DFT results

* BN in #216, interstitial H atom next to a missing B atom (H_i–v_B), in the q = -2 charge state: DFT-r2SCAN (remark: such values missed their lab check, which had only other elements) average change in boron 1s binding energy from its perfect-crystal value for 3 atoms 2.3 Å from the defect center (initial-state approximation) -1.17 eV, average change in boron 1s binding energy from its perfect-crystal value for 5 atoms 2.5 Å from the defect center (initial-state approximation) -1.69 eV, average change in boron 1s binding energy from its perfect-crystal value for 3 atoms 2.7 Å from the defect center (initial-state approximation) -1.73 eV